First-principles data

compound  space group  system  theory  remark  result
SrPd3Ag2  P6/mmm, No. 191  -  r2SCAN  -  photon-energy span of the hyperbolic band 0.00 eV; metric chroma (C*) 2; lightness index L* 79; CIELAB red–green component 1; yellowness (b*) 2; lowest of the three principal plasma energies 4.11 eV
Ca3Al2Si2Te2  R-3m, No. 166  temperature: 300  Boltzmann equation in r2SCAN  without scattering by electrons  isotropic average of the lattice thermal conductivity tensor at 300 K (Boltzmann transport, r2SCAN meta-GGA) 5.17 W/mK; minimum over directions of the r2SCAN lattice thermal conductivity (LTC) at 300 K 3.26 W/mK; r2SCAN anisotropy ratio (max/min) of the lattice thermal conductivity κ_L at 300 K 1.9
HfZrCu(210) surface  Fmmm, No. 69  -  r2SCAN  -  work function 3.76 eV
Ti2NbAg4Au2In  P4/mmm, No. 123  -  anisotropic Eliashberg theory in r2SCAN  -  T_c (anisotropic Eliashberg, r2SCAN) 6.3 K
BiPtSbO6  P312, No. 149  -  r2SCAN+rVV10  -  K_0 158 GPa
Cs2PbGe  I-42d  -  r2SCAN  -  formation enthalpy -0.34 eV atom⁻¹
MgB2C2  Cmce, No. 64  -  r2SCAN  -  density ρ 2.44 g/cm³; energy relative to competing phases -117 meV atom⁻¹; atomisation energy per atom 6.09 eV atom⁻¹
mercury(II) selenide  P-3m1, No. 164  start: HSE06  G₀W₀@HSE06 with spin-orbit coupling  -  G0W0 class margin 0.22 eV; E_inv (G0W0, negative for inverted bands) 0.22 eV